DFT results

6-atom W nanocluster on the clean surface of hexagonal La2O3, (0001) orientation, minimum-energy surface-parallel geometry
functional: r2SCAN+rVV10
remark: the flat form isn't level
minimum intra-cluster W-W bond length: 2.31 angstrom
distance to the nearest surface O atom: 2.00 angstrom
Bader charge transfer from the cluster to the support (positive when the cluster loses electrons): 1.03 e
total Hirshfeld spin moment of the cluster: 0.0 μB
energy to detach the cluster from the support with its shape held frozen (positive if bound): 10.39 eV